First-principles data

compound, symmetry, case, functional, result
TiGeTe6, "C2/m, no. 12", interstitial H atom, r²SCAN+rVV10 with HSE06 band edges, zero-phonon line for electron capture in charge state 0 0.30 eV; Franck–Condon shift for electron capture at charge 0 0.18 eV; mean phonon energy of the q → q − 1 electron-capture transition with q = 0 51 meV; classical barrier for nonradiative electron capture in the 0 charge state 0.02 eV
Sr3Mn2WO9, P-3m1, "(01-11) surface, ending in Mn2WO6 over Sr3O3", r²SCAN, E_vac − E_F 4.61 eV